Simulation summary

With LDA, we obtain for NiPdSi$_2$ (nickel palladium silicide) (space group Pmc2$_1$) a mean density of states in a window of roughly ±0.2 eV centred on E$_F$ of 0.265 states/eV per atom.

With LDA, we obtain for ZrTaSe$_4$ (zirconium tantalum selenide) (space group P$\bar{3}$m1) a mean density of states in a window of roughly ±0.2 eV centred on E$_F$ of 0.441 states/eV per atom.

With r2SCAN, we obtain for NiPd intermetallic (space group P$\bar{6}$m2) a mean density of states in a window of roughly ±0.2 eV centred on E$_F$ of 1.369 states/eV per atom, a spin polarisation in the vicinity of the Fermi level of -80.77 % and a largest local magnetic moment (spin contribution) of 0.910 Bohr magnetons.

Calculations on rock-salt titanium carbide with r2SCAN yield a mean density of states in a window of roughly ±0.2 eV centred on E$_F$ of 0.129 states/eV per atom, an arithmetic mean of the Voigt and Reuss shear moduli of 192.2 GPa, an aggregate Young's modulus Y (VRH) of 464.0 GPa, an elastic constant C$_{11}$ of 536.1 GPa, an elastic constant C$_{12}$ of 128.3 GPa and an elastic constant C$_{44}$ of 184.7 GPa. Measurements on TiC (Fm-3m) find a shear modulus of 186 GPa (single crystal, 298 K, carbon-deficient, C/Ti 0.91), a Young's modulus of 450 GPa (fibre), a C11 of 500 GPa (NaCl structure), a C12 of 113 GPa (cubic, single crystal, 298 K) and a C44 of 175 GPa (NaCl structure).

With PBEsol, we obtain for NaLiTi$_2$O$_4$ (sodium lithium titanium oxide) (space group C2/m) ((001)-plane biaxial strain: -2%) a mean density of states in a window of roughly ±0.2 eV centred on E$_F$ of 0.448 states/eV per atom, an energy relative to the unstrained structure of 8.131 meV per atom and an average in-plane normal stress (+ tensile, − compressive) of -6.524 GPa.

Calculations on Ti$_2$AgCu$_3$Al$_2$ intermetallic (space group Pm) with PBE yield a mean density of states in a window of roughly ±0.2 eV centred on E$_F$ of 0.774 states/eV per atom, a spin polarisation in the vicinity of the Fermi level of 4.59 % and a largest local magnetic moment (spin contribution) of 0.093 Bohr magnetons.

Calculations on a two-dimensional crystal of HfTiSe$_2$Te$_2$ (in-plane strain: -2%, biaxial) with PBE yield a mean density of states in a window of roughly ±0.2 eV centred on E$_F$ of 0.349 states/eV per atom, an energy relative to the unstrained structure of 6.613 meV per atom and an avg. in-plane σ$_{2D}$ (tension > 0) of -1.333 N/m.

Calculations on Ga$_3$V$_2$As$_3$ (gallium vanadium arsenide) (space group R32) with r2SCAN yield a mean density of states in a window of roughly ±0.2 eV centred on E$_F$ of 0.405 states/eV per atom, a spin polarisation in the vicinity of the Fermi level of 18.10 % and a largest local magnetic moment (spin contribution) of 1.729 Bohr magnetons.

With PBE, we obtain for CoPtNi$_2$ intermetallic (space group Pmmm) a mean density of states in a window of roughly ±0.2 eV centred on E$_F$ of 1.264 states/eV per atom, a mean magnitude of the group velocity on the Fermi surface of 2.515 10⁵ m/s, a spin polarisation in the vicinity of the Fermi level of -69.14 % and a largest local magnetic moment (spin contribution) of 1.849 Bohr magnetons.

Calculations on a sheet of TiTe2 with MS2 yield a mean density of states in a window of roughly ±0.2 eV centred on E$_F$ of 0.412 states/eV per atom.

Calculations on PbGeH$_8$ (space group Amm2) with rev-vdW-DF2 yield a mean density of states in a window of roughly ±0.2 eV centred on E$_F$ of 0.186 states/eV per atom.

With PBE+D3(BJ), we obtain for SnMoS$_2$Se$_2$ (space group P3m1) ((0001)-plane biaxial strain: +0.8%) a mean density of states in a window of roughly ±0.2 eV centred on E$_F$ of 0.228 states/eV per atom, an energy relative to the unstrained structure of 1.272 meV per atom and an average in-plane normal stress (+ tensile, − compressive) of 1.251 GPa.